tetragonal Au2Pd5Te (I4/mmm); r2SCAN; shear modulus 27.8 GPa; Young's modulus 78.7 GPa; Poisson ratio 0.42; density 13.4 g/cm³; hydrostatic bulk modulus 158 GPa; universal anisotropy index 2.5